First-principles data

With r2SCAN molecular dynamics, we obtain for the recoil ejection of Si(CH3)3 from the surface of α-cristobalite SiO2(101) with 2.4 OSiMe3 and 2.4 OH per nm² (kick along the outward normal to the group Si(CH3)3 as a whole, which has 1 Si-O bond to the surface and whose Si lies 2.25 Å below the highest atom, 1.63 nm² cell at 0 K, one trajectory after a recoil of 9.128 eV) a perpendicular kinetic energy E_⊥ of Si(CH₃)₃ at 122.8 fs of 1.48 eV and a perpendicular kinetic energy E_⊥ of Si(CH₃)₃ at 148.3 fs of 1.43 eV.